Calculated properties

HSE06 hybrid DFT predicts that the nitrogen dangling bond with two Si back-bond neighbors near the interface between nitrided SiO2 and Si(001) (1.9 Å into the amorphous SiO2 from interface 2, total charge 0, reaction: N-H → bare N + H on a nearby anion) (remark: one path at one site in one model; not checked against measurements) has an Ea (forward) of 3.12 eV, a reverse energy barrier of 0.65 eV and a ΔE_rxn of 2.48 eV.
HISS gives H_i in amorphous InGaZnO4 with a low mass density of 5.53 g/cm³ (remark: a learned potential made the glass; not checked against measurements; leaves out levels buried in the valence band; some of its traps are shallow in r2SCAN, and may ionise in a larger cell) a standard deviation over sites of the filled Kohn-Sham defect level (charge -1, as a hydroxyl beside two trapped electrons) of 0.48 eV.
CCSD(T)//PBE0-D3(BJ) gives the gas-phase reaction MoHF4 → MoF3 + HF (remark: not checked against measurements; the products need a change of spin) an enthalpy of activation at 298 K (one step) of 148.6 kJ mol⁻¹.
DD-r2SCAN predicts that a Ca_Zr center in monoclinic zirconia (net spin 1 μB at charge -1 and 0 μB at charge -2) (remark: one charge is never the lowest (negative U); the host also self-traps holes; from an extrapolated curve; such barriers missed their lab check, and real ones can be far lower) has a classical hole-capture energy barrier from the crossing of the configuration-coordinate curves, initial charge -2 of 0.00 eV and a Marcus barrier for valence-band hole capture by the -2 charge state of 0.00 eV.
optB88-vdW//rev-vdW-DF2 gives cyclo[C(C)CCHCHCH]* -> CCHCHCHCC* on Al/Sc-terminated Al3Sc(111) (remark: not checked against measurements) an energy change of the surface reaction, each species adsorbed on its own of 0.46 eV.
transition-state theory on HSE06-D3(BJ)//r2SCAN+rVV10 gives the reaction PH3(g) → PH2* + H* (dissociative adsorption) at the two atoms of one dimer (bare Ge and bare Ge) on clean 2×1 two-atomic-layer Ge film on Si(001) (2.36 nm² cell) (remark: r2SCAN+rVV10 missed its lab check on barriers) a log10 of the surface reaction rate constant in s⁻¹, starting from the adsorbed state, at 800 °C of 7.6 and a log10 of the surface reaction rate constant in s⁻¹, starting from the adsorbed state, at 1000 °C of 8.4.
transition-state theory on r2SCAN+rVV10 predicts that the reaction [C2H5O]* + Ru(tmm)(CO)3 → [C2H5O]Ru(tmm)(CO)2* + CO (Ru(tmm)(CO)3 = tricarbonyl(trimethylenemethane)ruthenium) at a full inhibitor layer of ethanol (bound by EtOH + OH* → C2H5O* + H2O; 5.6 per nm²), less one molecule per cell, on Cu2O(100) surface bearing 5.6 bridging OH groups per nm², representing the native oxide of copper (1.43 nm² cell, gas at 10 Pa) (remark: not checked against measurements; a higher saddle may lie on the way; a surface atom is drawn up, over an unknown barrier; an unconfirmed saddle; with estimated vibrations) has a log10(A / s⁻¹) for the reaction from the adsorbed state at 250 °C of 12.4 and a log10(k/s⁻¹) from the adsorbed state at 250 °C of -13.5.
scalar-relativistic MP2 predicts that an isolated pair of neutral Se and Mo atoms (lowest electronic state found, head-on collision, by centre-of-mass energy) (remark: not checked against measurements) has a r_min at 1 eV of 1.783 angstrom, a r_min at 3 eV of 1.714 angstrom, a r_min at 10 eV of 1.573 angstrom, a r_min at 30 eV of 1.382 angstrom, a r_min at 300 eV of 0.870 angstrom and a r_min at 1000 eV of 0.626 angstrom.